DFT results

According to r2SCAN, amorphous Si0.8Al0.2O1.63N0.18 on GaN (remark: a learned potential made the glass) has an insulator mass density ρ of 2.386 g cm⁻³ and an ε_inf (insulator) of 2.345.

According to r²SCAN+rVV10, orthorhombic InPO4 (011) on top of rhombohedral Ga2O3 (01-12) has a work of separation per unit area of 1.26 J/m2, a shortest film–substrate distance of 1.93 Å and an interfacial dipole shift of 0.91 eV.

According to r²SCAN+rVV10 with HSE06 band edges, hexagonal AlB2 (0001)/orthorhombic YF3 (010) (remark: this method failed a lab check: a barrier's change between two metals on one substrate) has an n-SBH of 5.50 eV and a p-SBH of 4.81 eV.

At the r2SCAN level, F_i at the AlAs/GaAs(001) heterointerface (1.56×10¹⁴ cm⁻²) shows a ΔE (interstitial in GaAs interior minus main interface site) of 0.80 eV, an interstitial site energy at the interface, referenced to the main interface site of 0.00 eV and a ΔE (interstitial in AlAs interior minus main interface site) of 0.12 eV.